Computed values

| compound | space group | method | formation energy [eV/atom] |
|---|---|---|---|
| O9 Si3 Ti1 Tl2 | P6_3/m, hexagonal | r2SCAN+rVV10 | -2.71 |